With PBEsol+DMFT, we obtain for orthorhombic titanium dioxide (Pnma) a largest lasting moment of a d shell in the paramagnet of 0.000 μB and a largest instantaneous moment of a d shell of 1.163 μB.
With PBEsol, we obtain for monoclinic Cs2SrGe2Se2S2 (C2/m) (on the lattice of Cs2SrSn2Se2S2) (remark: without LO-TO splitting) a highest zone-center phonon frequency of 313 cm-1.
With r2SCAN+D3(BJ), we obtain for hexagonal La3RhAl3Sn2 (P-62m) a volume of 24.4 Å³/atom.
Calculations on rhombohedral CdAlPSe (R3m) (on the lattice of ZnAlPSe) with PBEsol yield a calculated band gap of 1.69 eV.